V_Si close to the interface between nitrided SiO<sub>2</sub> and the polar faces of 4H-SiC, 6.4 Å into the 4H-SiC from interface 2, the C face, (000-1), of 4H-SiC against nitrided SiO2, at a site bonded to 4 C / HSE06 (remark: one site in one model) / spin-only total magnetic moment of the supercell, charge state -4: 0.00 μ_B / smallest C-C interatomic distance across the vacant site (charge state -4): 3.37 Å